Simulation summary

compound, space group, system, method, remark, result
FeNi5, Cmmm, "(010) surface, 20.8 Å film", HSE06, -, density of states within about 0.2 eV of the Fermi level 0.270 states/eV per atom; spin polarisation near the Fermi level -12.14 %; largest spin moment on one atom 3.462 μB
Ti3MoCo2Si3, No. 38, "(010) slab, film thickness 21.5 Å", r2SCAN, -, work function 4.08 eV
HfTa6Mo2, C2/m, -, SCAN+rVV10, doubtful: it includes the strain energy of another functional's geometry, energy of formation -0.08 eV per atom
Ta5RhPt4, P4/mmm, "(101) surface, 11.1 Å film", r2SCAN, -, work function 4.57 eV
Al3B3P4As2, No. 156, "neutral V_As (4-fold site), 48 atoms/cell", PBEsol+D3(BJ), "doubtful: the moment doesn't fit the electron count, so bands are partly filled on this k-mesh", net spin moment of the cell 0.579 μB; largest spin moment on one atom 0.068 μB
Zr5AgIn4, P4/mmm, -, HSE06, doubtful: it includes the strain energy of another functional's geometry, energy of formation -0.33 eV per atom
wurtzite GaP, No. 186, "Cu_Ga, site fraction 1/18", BEEF-vdW, doubtful, substitution energy 1.86 eV
Li2RaSiS4, No. 121, "(100) slab, film thickness 13.2 Å", HSE06, -, electron affinity 2.75 eV
VSe2, R3m, -, r2SCAN+D3(BJ), -, volume 20.3 Å³ per atom
Fe2ZrO5, No. 63, -, r2SCAN+rVV10, -, largest spin moment on one atom 3.965 μB
ZrTa2Pt2Se10, P3m1, "Sb substituting for Pt (site 2 of 2), 1 in 6", SOGGA11, -, density of states within about 0.4 eV of the Fermi level 0.352 states/eV per atom
BaCrS3, No. 194, -, r2SCAN, doubtful: it includes the strain energy of another functional's geometry, energy of formation -1.41 eV per atom
SrCuMnSe3, No. 11, "(010) slab, film thickness 5.9 Å", BEEF-vdW, -, net moment 0.67 μB per atom
La2ZrPd9, P4/mmm, "neutral Zr-on-La antisite, 24-atom cell, from the pure elements", PET-MAD-S 1.6 (machine-learned potential), -, defect formation energy 0.30 eV
Ba2Cu2CoO2SeS, No. 65, -, r2SCAN, doubtful: the cell isn't fully relaxed, energy of formation -1.51 eV per atom
SrZnOTe, No. 4, "In_Zn, site fraction 1/8", PBEsol, "doubtful: the moment doesn't fit the electron count, so bands are partly filled on this k-mesh", net spin moment of the cell 0.833 μB; largest spin moment on one atom 0.112 μB